{"formula": "IrNiCu2", "sg": "C2/m", "case": "+1% biaxial strain in the (100) plane", "xc": "HSE12s+SOC", "DOS within ~0.2 eV of E_F [states/eV per atom]": 0.352, "mean Fermi speed [10⁵ m/s]": 5.311}